Calculated properties

Within RPBE, Al-site Si at the [1-10] symmetric tilt Σ3 (111) grain boundary in CsCl-type NiAl (0.57 nm² per solute atom) (remark: not checked against measurements) is found to have an E_seg,min (from a substitutional site in bulk NiAl, negative if bound) of -0.16 eV.